Simulation summary

When an O atom (bonded to 2 In and 1 Ga; 3.00 Å from the defect) at an O vacancy (charge +2; the missing O was bonded to 3 In; nearest metals In at 2.6 Å, In at 2.6 Å, In at 2.7 Å, In at 3.1 Å and In at 3.5 Å) in non-crystalline In–Ga–Zn oxide with [In]:[Ga]:[Zn] = 3:1:1 is calculated with HSE06 on r2SCAN geometries (remark: such values missed their lab check; a learned potential made the glass), the electric quadrupole coupling constant C_Q of the O-17 nucleus is 5.02 MHz. When an isolated pair of neutral Cr and Nb atoms (lowest electronic state found, relative to the separate atoms) is calculated with scalar-relativistic r2SCAN (remark: not checked against measurements), the interaction energy at a separation of 1.2 Å is 30.65 eV, the interaction energy at a separation of 1.3 Å is 15.96 eV, the interaction energy at a separation of 1.4 Å is 7.358 eV, the interaction energy at a separation of 1.5 Å is 2.645 eV, the interaction energy at a separation of 1.6 Å is 0.375 eV and the interaction energy at a separation of 1.8 Å is -1.337 eV. We ran CCSD(T)//ωB97X-D3(BJ) on the dipolar dissociation (DD) channel e⁻ + InClBr → Cl⁻ + [InBr]⁺ + e⁻ (gas phase) (remark: not checked against measurements) and found that its thermodynamic energy threshold E_thr at 0 K is 7.57 eV. When the reaction CuCl* → Cu* + Cl* on Al-terminated θ-CuAl2(001) precovered with 4.1 CH3 per nm² (1.46 nm² cell) is calculated with RPBE//rev-vdW-DF2 (remark: the surface itself rearranges; no saddle, as the path falls straight to the products), the apparent barrier along the proposed path, referenced to the gas-phase reactant is -2.48 eV. We ran HSE06 on r2SCAN geometries on an In atom (bonded to 4 O and 1 H; to 4 O without the defect; 2.15 Å from the defect) at interstitial H (charge -1; as H on metal; nearest metals Zn at 1.7 Å, Zn at 1.9 Å, In at 2.2 Å, Zn at 2.7 Å and Ga at 3.5 Å) in non-crystalline In–Ga–Zn oxide with [In]:[Ga]:[Zn] = 1:1:2 (remark: such values missed their lab check, which had only other elements; a learned potential made the glass; usually not the lowest form at this charge) and found that its ¹¹⁵In quadrupolar coupling constant C_Q is -184 MHz. We ran r2SCAN molecular dynamics on the recoil ejection of H from the surface of F- and NH-containing amorphous Si3N4 after atomic rearrangement (kick along the outward normal to the H atom, which has 1 H-N bond to the surface and is outermost, 1.16 nm² cell at 0 K) (remark: not checked against measurements; a learned potential made the glass; from the kinematics of one elastic head-on hit from behind, so not a sputtering threshold) and found that its kinematic minimum of the He ion energy for producing the threshold recoil is 8.79 eV, its kinematic minimum of the Ne ion energy for producing the threshold recoil is 31.2 eV, its kinematic minimum of the Ar ion energy for producing the threshold recoil is 58.9 eV, its kinematic minimum of the Kr ion energy for producing the threshold recoil is 120 eV, its kinematic minimum of the Xe ion energy for producing the threshold recoil is 187 eV and its threshold incident electron energy Eth for knock-on ejection is 2.59 keV. We ran rev-vdW-DF2 on the surface reaction CFCOH_ads → CFCO_ads + H_ads on single-crystal Cu(111) (remark: not checked against measurements) and found that its reaction energy for separately adsorbed reactants and products is 0.42 eV. We ran r2SCAN+rVV10 on a freestanding HfO2 membrane with (011) faces and 8 cation layers, derived from the polar oIII polymorph (Pca2_1) (polar axis c, at -1.5% biaxial strain, with 1 × (OH⁻ added on the positive face and H⁺ added on the negative face) per 36 Å² cell) (remark: the same calculation in HSE06 missed its lab check; sensitive to the arrangement of H; the k-mesh can miss a band edge) and found that its ionisation energy I from bulk Ev at the surface with positive bound charge is 7.33 eV and its bulk-based ionization potential (IP) of the negative polar face is 6.37 eV. When an O atom (neighbours Ga at 1.86 Å (which has 4 O), Ga at 1.89 Å (3 O), Zn at 2.11 Å (3 O), Zn at 2.11 Å (4 O); 3.13 Å from the defect) at an O vacancy holding one H (charge -1; as H on metal; the missing O was bonded to 3 In and 1 Ga; nearest metals Ga at 1.9 Å, In at 2.6 Å, In at 2.7 Å, In at 3.1 Å and Ga at 3.2 Å) in low-density amorphous InGaZnO4 (5.53 g/cm³) is calculated with HSE06 on r2SCAN geometries (remark: such values missed their lab check; a learned potential made the glass; metals trap two of the electrons, and in HSE06 such forms are almost never as stable as charge +1; includes a lasting rearrangement of the glass), the electric quadrupole coupling constant C_Q of the O-17 nucleus is 4.08 MHz and the quadrupole asymmetry parameter η is 0.57. We ran rev-vdW-DF2 on SiHF adsorbate on NbSi2(10-12), Si-terminated (remark: the surface itself rearranges) and found that its shortest bond from adsorbate Si to surface Si is 2.45 Å, its shortest Si–Nb bond length between adsorbate and surface is 2.57 Å, its shortest H–Nb bond length between adsorbate and surface is 1.98 Å, its F–Si bond distance in the adsorbate is 1.61 Å and its Si–H bond distance in the adsorbate is 1.62 Å. When hexagonal wurtzite GaN having Be on 6.25% of its cation sites and compensating vacancies on 2.08% of its N sites (stress-free, one quasi-random Ga45Be3N47 cell, single domain) is calculated with DFT-HSE06 (remark: not checked against measurements), the 33 component of the piezoelectric stress tensor e is 0.76 C/m2, the 31 component of the piezoelectric stress tensor e is -0.37 C/m2, the 15 component of the piezoelectric stress tensor e is -0.26 C/m2 and the e31,eff of a substrate-clamped thin film is -0.56 C/m2. We ran r2SCAN+rVV10 on polar orthorhombic (Pca21) Hf0.5Zr0.5O2 with Ta on 3.12% of the cation sites and N on 1.56% of the anion sites (stress-free, one quasi-random Zr16Hf15TaO63N cell) and found that its cell volume per cation is 33.45 Å³ and its average polar distortion amplitude per anion, measured from the fluorite positions is 0.285 Å. When the reaction AlH2(CH3)* → AlH(CH3)* + H* on Al-terminated Al3Ti(110) is calculated with harmonic transition-state theory on rev-vdW-DF2 (remark: this method missed its lab check on barriers), the log10(kf/s⁻¹) at 200 °C is 9.8, the log10(kf/s⁻¹) at 300 °C is 10.5, the log10(kf/s⁻¹) at 400 °C is 11.0, the log10(k_rev/s⁻¹) at 300 °C, per site at unit coverages is 10.5 and the log10 of the reactive sticking coefficient at 300 °C is 0.0. When m-phase ZrO2 with P21/c symmetry (clamped to the polar phase's (101) plane at +2% biaxial strain, in its own lowest orientation) is calculated with DFT (LDA) (remark: not checked against measurements), the mean static dielectric constant at fixed strain is 20.0, the static permittivity normal to the film (at fixed strain, with its long axis at about 45° to the film's normal, its twofold axis in the film's plane and the normal within its obtuse angle) is 21.6, the mean high-frequency relative permittivity is 5.46, the smallest principal static relative permittivity, strain-clamped is 18.1, the second-largest principal static permittivity at constant strain is 19.6 and the largest principal low-frequency dielectric constant, clamped (fixed strain) is 22.4. When individual Cs atom on a free-standing 1H-MoS2 membrane with a hole of one Mo atom and the six S atoms bonded to it is calculated with r2SCAN+rVV10 (remark: not checked against measurements; the empty opening is metastable; assumes that the spin changes freely), the penetration barrier through the sheet from the landing site is 1.93 eV. We ran r2SCAN+rVV10 on a surface Si atom (bonded to 3 O, and to Si of the adsorbate; 1.4 Å below the adsorbate-free surface's top heavy atom) beside reacted SiCl2 (turned into Cl2HOSi (with OH from the slab, on Si)) on SiO2(101) (α-cristobalite, single SiOH: 4.9 nm⁻²) (coverage 0.61 per nm²) (remark: other products may be lower) and found that its smallest bond length d(Si–O) is 1.62 Å, its length of the longest silicon–oxygen bond is 1.63 Å and its Si–Si bond length to the adsorbate is 2.33 Å. When B1-phase GaN with Yb occupying 8.33% of cation sites (stress-free, one quasi-random Ga44Yb4N48 cell) is calculated with HSE06 on r2SCAN+rVV10 geometries (remark: the same calculation in r2SCAN+rVV10 missed its lab check), the relative energy with respect to the wurtzite phase is 812.6 meV per formula unit. When the formation of SiH3 and H2O from SiH4 and OH via gas-phase abstraction is calculated with ωB97X-D3(BJ), the ΔrS(298 K, 1 bar) is 17.5 J/(mol K) and the ΣZPE(products) − ΣZPE(reactants) is 7.1 kJ mol⁻¹. We ran ωB97M-V//ωB97X-D3(BJ) on the gas-phase dissociative electron attachment e⁻ + AlMe2(CH2tBu) → AlMe2⁻ + CH2tBu (remark: not checked against measurements) and found that its thermodynamic energy threshold E_thr at 0 K is 2.56 eV. When a substitutional scandium impurity (ScSi) in elemental silicon (net spin 0 μB at charge +1 and 1 μB at charge 0, in a metastable form at charge +1) is calculated with DFT-r2SCAN (remark: one charge would lose its carrier to a band; such values missed their lab check), the Franck–Condon shift dFC in charge state +1, from the geometry of charge state 0 is 0.12 eV, the Huang–Rhys factor on the q = +1 potential energy surface, starting from the q = 0 structure is 11, the effective phonon frequency ħΩ for charge state +1 in the +1/0 configuration coordinate diagram is 12 meV, the Franck–Condon shift dFC in charge state 0, from the geometry of charge state +1 is 0.15 eV, the Huang–Rhys factor on the q = 0 potential energy surface, starting from the q = +1 structure is 15 and the effective phonon frequency ħΩ for charge state 0 in the +1/0 configuration coordinate diagram is 10 meV. We ran RPBE + harmonic transition-state theory on rescaled r2SCAN geometries and vibrations on a single H atom inserted into amorphous Ti35Al15N50 (mean over cells, no tunneling) (remark: not checked against measurements; one hop may have a higher saddle; for H in metallic glasses such barriers are mostly above the measured ones; a learned potential made the glass; may be off by several orders of magnitude) and found that its lg(D/(m²·s⁻¹)) at 25 °C is -36.7, its lg(D/(m²·s⁻¹)) at 100 °C is -30.6 and its lg(D/(m²·s⁻¹)) at 400 °C is -19.7. We ran r2SCAN+rVV10 on r2SCAN geometries on one impact of a neutral 15 eV He atom on pristine tungsten (100) surface (incident along the normal, on a line that passes 1.18 Å from W at the top and 1.37 Å from W 1.5 Å below the top, slab at 0 K) (remark: not checked against measurements; one trajectory, not a mean) and found that its lasting energy change (of the relaxed slab holding the He and whatever left it, at rest, over the untouched slab and the free projectile) is 5.56 eV. We ran HSE06 on r2SCAN geometries on a Ga atom (neighbours O at 1.95, 1.96, 1.97, 2.01 and 2.05 Å; H at 1.81 Å; nearest metal In at 3.12 Å; 1.81 Å from the defect) at interstitial H (charge -1; as H on metal; nearest metals Ga at 1.8 Å, In at 1.8 Å, In at 2.9 Å, Ga at 3.0 Å and Ga at 3.3 Å) in amorphous In-Ga-O with In:Ga = 2:1 (remark: such values missed their lab check; a learned potential made the glass; usually not the lowest form at this charge) and found that its ⁷¹Ga quadrupole coupling C_Q (eQV_zz/h) is 12.8 MHz and its quadrupole asymmetry parameter η is 0.85. When wurtzite ZnO with Se on 2.08% of the anion sites (stress-free, Zn48O47Se cell) is calculated with DFT-r2SCAN (remark: not checked against measurements), the clamped static relative permittivity perpendicular to the c axis is 8.99 and the c-axis static dielectric constant, strain-clamped is 9.89.